* a-Ga<sub>2</sub>O<sub>3</sub>, O atom (neighbours Ga at 1.87 Å (which has 4 O), Ga at 1.92 Å (5 O), Ga at 1.99 Å (6 O); 2.27 Å from the defect) at an O vacancy holding one H (charge 0; as H on metal; the missing O was bonded to 4 Ga; nearest metals Ga at 1.6 Å, Ga at 2.0 Å, Ga at 2.2 Å, Ga at 2.2 Å and Ga at 3.3 Å): HSE06 on r2SCAN geometries (remark: a learned potential made the glass; it may ionize in a larger cell; this form is never the stable one in HSE06) net s spin on the atom (in its PAW sphere) 0.005 electrons, net p spin on the atom (in its PAW sphere) 0.039 electrons
* NH<sub>3</sub> on the (110) surface of molybdenum precovered with 10.7 oxygen atoms per nm², surface cell area 1.12 nm²: r2SCAN+rVV10//rev-vdW-DF2 (remark: the same calculation in rev-vdW-DF2 missed its lab check on clean surfaces; the layer has a lower arrangement that the search missed) adsorption energy (negative if bound) -1.44 eV, change in adsorption energy from the clean surface (positive if weaker) -0.23 eV
* unsupported 6-cation-layer HfO<sub>2</sub> (001) slab cleaved from the tetragonal P42/nmc phase, orientation given for a 3.6 × 3.6 × 5.2 Å bulk cell, excess oxygen bound as peroxide, 1 O per 25 Å² cell on each surface: one-shot HSE06 on r2SCAN+rVV10 orbitals and geometries (remark: not checked against measurements; it may have no barrier to the lower form; only metastable; the k-mesh can miss a band edge) electron affinity (from the bulk band edge, face with the higher vacuum level) 2.66 eV, electron affinity (from the bulk band edge, face with the lower vacuum level) 2.55 eV
* the gas-phase reaction In(iPr)3 → In(iPr)2 + iPr: ωB97M-V//PBE0-D3(BJ) (remark: not checked against measurements) bond dissociation enthalpy at 298 K 219.3 kJ/mol, Gibbs energy of reaction at 298 K and 1 bar 165 kJ/mol, Gibbs energy of reaction at 500 K and 1 bar 126 kJ/mol, Gibbs energy of reaction at 700 K and 1 bar 88 kJ/mol
* Si (space group Fd-3m), Pt on Si's site at the Frank partial of interstitial type, Burgers vector 1/3⟨111⟩, line along ⟨110⟩, fault plane (111), core structure: 5/7 ring, with every atom fourfold, one defect per 15.4 Å of line: r2SCAN distance from Pt to its nearest atom (in the bulk, charge 0) 2.33 Å, Löwdin charge of Pt (in the bulk, charge 0) 0.39 e, relaxation volume (in the bulk, charge 0) -2.2 Å³
* C2/m β-Ga<sub>2</sub>O<sub>3</sub> with 1.67% F substitution on the O sublattice (9.5×10²⁰ dopants/cm³), r2SCAN cell dimensions of the dopant-free crystal, periodic neutral dopants, site 3-fold coordinated by Ga (1 of these tetrahedral), local point group m, spin-orbit effects excluded: HSE06 on r2SCAN geometries (remark: this method missed its lab check; another form is close in energy, and other methods may prefer it) optical effective mass along a (undoped host with as many electrons in rigid bands) 0.424 m_e, optical effective mass along b (undoped host with as many electrons in rigid bands) 0.410 m_e, optical effective mass normal to a and b (undoped host with as many electrons in rigid bands) 0.405 m_e
* amorphous In-Ga mixed oxide with a molar In-to-Ga ratio of 3:1, O atom (bonded to 4 In; to 3 In and 1 Ga without the defect; 3.07 Å from the defect) at an O vacancy holding one H (charge -1; as H on metal; the missing O was bonded to 4 In; nearest metals Ga at 1.6 Å, In at 2.2 Å, In at 2.3 Å, In at 2.6 Å and In at 3.7 Å): LAK on r2SCAN geometries (remark: such values missed their lab check; a learned potential made the glass; it may ionize in a larger cell; metals trap two of the electrons, and in HSE06 such forms are almost never as stable as charge +1; the sign means little, as η is near 1) quadrupole coupling C_Q of ¹⁷O 2.82 MHz
* NiCuSb2 (space group P-3m1): r2SCAN (remark: not checked against measurements) share of the projected density of states at the Fermi level (Sb s orbitals) 9 %, share of the projected density of states at the Fermi level (Sb p orbitals) 50 %
* gas-phase DEA reaction GaHI<sub>2</sub> + e⁻ → GaI<sub>2</sub>⁻ + H: CCSD(T)//ωB97X-D3(BJ) (remark: not checked against measurements) thermochemical threshold energy at 0 K -0.11 eV
* the gas-phase reaction Ti(NH2)(NMe2)3 → Ti(NMe2)3 + NH2: CCSD(T)//PBE0-D3(BJ) (remark: not checked against measurements) bond dissociation enthalpy at 298 K 388.2 kJ/mol
* gaseous Cu(nacnac)(C2H4), nacnac: N,N'-dimethyl-2,4-pentanediiminato: PBE0-D3(BJ) Cu-N distance (centre to ligand) 1.914 Å, Cu-C distance (centre to ligand) 1.969 Å, intrinsic atomic orbital charge on the central Cu 0.93 e, Bader charge on the central Cu 0.71 e
* wurtzite AlN with 8.33% La on the cation sublattice, (0001) film, ε<sub>xx</sub> = ε<sub>yy</sub> = -1%, single SQS cell (Al<sub>44</sub>La<sub>4</sub>N<sub>48</sub>): r2SCAN+rVV10 (remark: not checked against measurements) static permittivity perpendicular to c (at fixed strain) 9.29, static permittivity along c (at fixed strain) 11.15
* tetragonal (P42/nmc) ZrO2 with Ga on 12.5% of the cation sites and F on 6.25% of the anion sites, stress-free, one quasi-random Zr28Ga4O60F4 cell: r2SCAN+rVV10 (remark: not checked against measurements) shortest edge of the pseudocubic cell 5.061 Å, middle edge of the pseudocubic cell 5.066 Å, longest edge of the pseudocubic cell 5.246 Å
* Al<sub>2</sub>O<sub>3</sub> film on the GaN(0001) substrate, O atom (bonded to 3 Al at 1.71 to 1.93 Å; 3.0 Å from the defect's centre; 2.9 Å into the amorphous Al2O3 from the interface at the N face (000-1) of GaN) at interstitial H (charge -1; 5.0 Å into the amorphous Al2O3 from the interface at the N face (000-1) of GaN) in a stack: r2SCAN ΔSCF on HSE06 geometries (remark: atoms' shifts narrowly missed their lab check; one small model of the interface; the glass has partly ordered) core-level O 1s binding-energy shift (relative to the same atom without the defect) -0.28 eV
* adsorbed CO<sub>2</sub> on a fluorinated monoclinic ZrO<sub>2</sub> (-111) surface carrying 18.0 F atoms per nm², not dissociated, surface concentration 0.75E14 cm-2: r2SCAN+rVV10 (remark: the surface is metastable, as it has a lower form) shortest bond from adsorbate O to surface Zr 2.66 Å, largest change in C-O bond length on adsorption 0.010 Å
* gas-phase EI fragmentation NH<sub>2</sub>OH + e⁻ → [HONH]⁺ + H + 2e⁻, parent molecule: hydroxylamine: ωB97M-V//ωB97X-D3(BJ) thermochemical threshold energy at 0 K 13.03 eV
* a-Al<sub>2</sub>O<sub>3</sub> with an OH site density of 7.2 sites/nm², inhibitor layer of butylphosphonic acid (bound by BuPO3H2 + OH* → PC4H10O3* + H2O), 1.11 nm² supercell: rev-vdW-DF2//r2SCAN+rVV10 (remark: r2SCAN+rVV10 missed its lab check on layers' densities and losses; one patch of a glass that a learned potential made; the slab has a lower form) saturation coverage (until sites run out or further molecules gain over 1.2 eV less than the first) 5.4 molecules per nm²
* α-AlF<sub>3</sub>(11-20) surface, ligand transfer F* + Al(CH3)3 → CH3* + AlF(CH3)2, which hands CH3 to a top Al atom (originally bonded to 5 F), 1.39 nm² surface cell: r2SCAN+rVV10 Bader charge of the reacting F atom at the transition state -0.93 e, Bader charge of the reacting C atom at the transition state -0.77 e
* a-InGaZnO<sub>4</sub>, O atom (bonded to 1 In, 1 Ga and 1 Zn at 1.86 to 2.11 Å), defect-free, melt-quenched sample 8: r2SCAN (remark: such values missed their lab check; a learned potential made the glass) quadrupole coupling C_Q of ¹⁷O 4.37 MHz, field-gradient asymmetry η 0.73
* the gas-phase dissociative ionization e⁻ + PCl5 → PCl4⁺ + Cl + 2 e⁻: B2GP-PLYP-D3(BJ)//ωB97X-D3(BJ) (remark: not checked against measurements) thermochemical threshold energy at 0 K 9.13 eV
* pseudomorphic Ru overlayer on Au(111): r2SCAN+rVV10 biaxial misfit strain (positive if stretched) (against its own hcp (0001)) 7.5 %
* interstitial H near the a-Al<sub>2</sub>O<sub>3</sub>/a-SiO<sub>2</sub> interface, distance to interface 2 = 4.9 Å, in a-Al<sub>2</sub>O<sub>3</sub>, CN(O) = 1 at q = +1, CN(Al) = 2 at q = -1: HISS (remark: one site in one model; includes a wider rearrangement of the stack; not converged with the cell's size; the same calculation in HSE06 missed its lab check) transition level above valence band of amorphous Al2O3 (+1/-1) 4.37 eV
* a-SiO<sub>2</sub> with an OH site density of 4.1 sites/nm², reaction O-[C4H12NSi]* + Ru(acac)3 → O-Ru(acac)2* + [C4H12NSi]acac (Ru(acac)3 = tris(acetylacetonato)ruthenium) at a full inhibitor layer of bis(dimethylamino)dimethylsilane (bound by SiMe2(NMe2)2 + H* → SiC4H12N* + C2H7N; 2.1 per nm²), 1.45 nm² supercell: rev-vdW-DF2//r2SCAN+rVV10 (remark: not checked against measurements; a higher saddle may lie on the way; crowded by its periodic images; one patch of a glass that a learned potential made; the slab has a lower form) activation barrier (from the adsorbed state) 3.90 eV
* a shorted capacitor of wurtzite AlN (0001) between Mo(110) electrodes, 10 cation planes thick, bcc Mo strained to fit the film, abrupt single-domain model: RPBE on r2SCAN+rVV10 geometries (remark: not checked against measurements) out-of-plane electric field in the film (negative if it opposes the polarization) 2.8 MV/cm
* homogeneous gas reaction in which SnCl<sub>4</sub> and SiH<sub>2</sub>I<sub>2</sub> swap ligands to yield SnCl<sub>3</sub>I and SiH<sub>2</sub>ClI: r2SCAN-D4//ωB97X-D3(BJ) (remark: not checked against measurements) reaction enthalpy at 298 K -35.9 kJ/mol
* the gas-phase dissociative ionization e⁻ + IrCp(CO)(SMe2) → IrCp(SMe2)⁺ + CO + 2 e⁻: ωB97M-V//ωB97X-D3(BJ) (remark: not checked against measurements; far from the other functionals) thermochemical threshold energy at 0 K 8.62 eV
* the first intermediate in the aqueous cleavage of the Zr-O bond of Zr(OH)3-OZr(OH)3 (a cluster model of ZrO2) by HF2⁻, 3 further explicit waters, etchant at 1 mol/L, a path on which the metal first binds the new group; at this point: with the bond whole and a new group other than water on the metal: ωB97M-V/SMD//B3LYP-D4 Zr-O Wiberg bond order (bond to the leaving group) 0.79, intrinsic atomic orbital charge on the central Zr 1.72 e, intrinsic atomic orbital charge on the leaving O -0.85 e, Zr-F Wiberg bond order (new bond) 0.59
* gaseous Mo(allyl)(CO)2⁻, singlet, anion of: (allyl)dicarbonylmolybdenum: r2SCAN-D4//ωB97X-D3(BJ) electronic energy of the triplet relative to the singlet 0.25 eV
* α-gallium(III) nitride, N<sub>Ga</sub>, q = 0, C3v: RPBE at r2SCAN's lattice (remark: the structure may be metastable in r2SCAN; further local modes may be missing; may depend on the cell's size and k-points) mean distance from N to 3 N neighbours (for the defect's N) 1.542 Å
* amorphous In-Zn oxide (In:Zn = 1:3), In atom (neighbours O at 2.06, 2.14, 2.22 and 2.28 Å; H at 1.77 Å; nearest metal Zn at 3.04 Å; 1.77 Å from the defect) at an O vacancy holding two H (charge 0; as two H on metals; the missing O was bonded to 3 In and 1 Zn; nearest metals In at 2.1 Å, Zn at 2.1 Å, In at 2.2 Å, In at 2.6 Å and Zn at 2.9 Å): r2SCAN (remark: such values missed their lab check, which had only other elements; a learned potential made the glass) quadrupole coupling C_Q of ¹¹⁵In -283 MHz, field-gradient asymmetry η 0.68
* gas-phase reaction GeMe3(OiPr) → GeMe3(OH) + propene: ωB97M-V//PBE0-D3(BJ) (remark: not checked against measurements) activation enthalpy at 298 K (one step) 259.3 kJ/mol, Gibbs energy of activation at 298 K and 1 bar (one step) 257 kJ/mol, Gibbs energy of activation at 500 K and 1 bar (one step) 255 kJ/mol, Gibbs energy of activation at 700 K and 1 bar (one step) 254 kJ/mol
* O vacancy with 2 added F atoms near the amorphous HfO<sub>2</sub>/amorphous In<sub>2</sub>O<sub>3</sub> interface, 2.0 Å deep in a-HfO<sub>2</sub>, measured from interface 1: TASK (remark: one site in one model; shallow levels aren't counted) stable charge with the Fermi level at the VBM of amorphous In2O3 1 e, stable charge with the Fermi level at the CBM of amorphous In2O3 0.00 e